* SiO2(101) (α-cristobalite, 4.9 single silanols/nm²), band of the rock of CH3 bonded to C (the 4th highest in wavenumber of 5 such; one mode per cell) at the reacting site after the step O-SiMe3* + [AlMe2(OiPr)]2 → O-Al2Me3(OiPr)2* + SiMe4 (earlier: SiMe3(NMe2) binds at O-H and loses NMe2 as HNMe2), A_cell = 1.6 nm²: rev-vdW-DF2 (remark: not checked against measurements; the product may have lower forms) surface-normal component of the infrared intensity per cell 0.6 km/mol
* 2×2 adatom structure of clean Si(111), band of the Si-Si stretch of SiH3 bonded to Si (mixed with the Si-Si stretch of SiH2 bonded to two Si; motion of the slab's own bonds; one mode per cell) at the reacting site after the step Si2H6(g) → Si2H5* + H* (at an adatom and the nearest rest atom (bare Si and bare Si)), A_cell = 1.5 nm²: r2SCAN+rVV10 (remark: not checked against measurements; the product may have lower forms) surface-normal component of the infrared intensity per cell 0.7 km/mol